Calculated properties

Within r2SCAN+rVV10, initially bare 4H-SiC(11-20), after adsorbing 3.7 HF per nm² (1.07 nm² cell) (remark: from a provisional projection) is found to have a bond-averaged F-Si ICOHP for added F atoms with Si coordination number 1 of -8.61 eV and a ⟨ICOBI⟩(F–Si), added F, CN_Si = 1 of 0.65.